Simulation summary

A Hf atom (in C8H25HfN4; bonded to 4 N, and to O and N of the surface) of reacted Hf(NMe2)4 (turned into C8H25HfN4 (with H from the slab, on N and O)) on aminated monoclinic HfO<sub>2</sub>(001) (bridging NH<sub>2</sub>: 3.8 nm⁻², bridging OH: 3.8 nm⁻²) (adsorbed at an areal density of 0.95/nm²) was studied in HSE06 ΔSCF on r2SCAN+rVV10 geometries (remark: its lab check passed, but had no case like this; the surface is metastable, as it has a lower form; other products may be lower; less sure for a transition metal in a compound), where its Hf 4f7/2 binding energy shift relative to the substrate peak equals -0.77 eV.